Simulation summary

Formula  Space group  Case  Theory  Result
Hf3PtS8  -  neutral V_Hf (site 1 of 2) in a sheet, 36-atom cell  HISS  calculated widest gap near the Fermi level 2.309 eV; calculated gap between filled and empty levels 2.309 eV
Ca2Ti3O8(110) slab  C2/m, monoclinic  5.2 Å film  HISS  calculated band gap 5.41 eV
Sr2ScO3Cl(100) slab  P4/nmm, tetragonal  6.1 Å film  DFT-PBEsol  ionization potential 4.28 eV
Rb2Cu2TiS4  P42/mcm  -  PBEsol+DMFT  largest lasting moment of a d shell in the paramagnet 0.000 μB; largest instantaneous moment of a d shell 1.475 μB
scandium monoselenide(11-20) slab  P63/mmc, hexagonal  3.7 Å film  vdW-DF-cx  work function 3.85 eV
Nb5WMn4(110) slab  P4/mmm, tetragonal  4.3 Å film  hybrid DFT (HSE06)  calculated band gap 0.00 eV
Ru2PO5  I41/amd, tetragonal  -  DFT-PBEsol  density of states within about 0.4 eV of the Fermi level 0.199 states/eV per atom
TiV3C2P2  P3m1  (11-20) surface, 6.1 Å film  hybrid DFT (HSE06)  work function 4.50 eV
VTe5  -  P_Te (6-fold site) in a sheet, 1 in 30  DFT-PBEsol  work function 4.41 eV
Al5As4Sb  Imm2  neutral As vacancy (site 1 of 2), 30-atom cell, from the pure elements  PET-OMat-S+D3(BJ) (machine-learned potential)  defect formation energy 3.65 eV
Y3Cu2Ga9  C2/m, monoclinic  neutral V_Cu, 28-atom cell, from the pure elements  DFT-PBEsol  defect formation energy 0.71 eV
Fe2Co2Ge  -  (0001) film, about 12 Å thick (on the ordered crystal's own axes), with Ni for the outermost Fe  PBEsol+DMFT  largest lasting moment of a d shell in the paramagnet 2.110 μB; largest instantaneous moment of a d shell 2.486 μB
La8As4SbP3  I4/mmm, tetragonal  -  DFT-PBEsol  energy of formation -1.49 eV per atom
zinc-blende ZnPo(110) slab  -  20.0 Å film  DFT-PBEsol  surface energy 0.27 J/m²
Rb3KZn2SnPb  Pm, monoclinic  -  DFT (r2SCAN)  energy of formation -0.22 eV per atom
NbPo2H  R3m  -  HSE06+D3  volume 21.3 Å³ per atom